First-principles data

gas-phase Ni(acac)2···HN(CH3)2 reactant complex for protolysis to Ni(N(CH3)2)(acac) + acetylacetone, triplet; Hacac: acetylacetone (enol), acac: acetylacetonate by ωB97X-V => Ni-O distance (bond that the reaction breaks) 1.99 Å, Ni-O Mayer bond order (bond that the reaction breaks) 0.94, H-N distance (bond that the reaction breaks) 1.02 Å, H-N Mayer bond order (bond that the reaction breaks) 0.96, Ni-N distance (bond that the reaction forms) 2.08 Å, Ni-N Mayer bond order (bond that the reaction forms) 0.41